Simulation summary

compound	symmetry	theory	electron mass in the lightest direction [mₑ]	electron mass in the heaviest direction [mₑ]	electrons' distance to the next band at their edge [eV]	electrons' least distance to the next band, among the states near their edge [eV]	distance from the electrons' edge to the other spin's [eV]	hole mass in the lightest direction [mₑ]
scheelite-type YAsO4	I41/a, #88	DFT (r2SCAN)	0.51	0.58	1.44	1.31	0.00	2.93
Zn3Be8GaTe12	P1, #1	DFT (r2SCAN)	0.99	16.75	0.82	0.55	0.00	1.73
Mg11ZnP4N4	P1	DFT (r2SCAN)	0.29	0.34	0.45	0.08	0.00	0.28
Cs12Ag6Bi5AuCl36	C2/m, #12	DFT (r2SCAN)	5.31	35.26	1.97	1.81	0.00	0.40